Computed values

## ordered Cs₀.₅Rb₀.₅ZnBr₃ [P-6m2, no. 187]
MS2 results
remark: doubtful: it includes the strain energy of another functional's geometry
enthalpy of mixing ΔH_mix from the P63/mmc end members CsZnBr₃ and RbZnBr₃: 1.111 meV atom⁻¹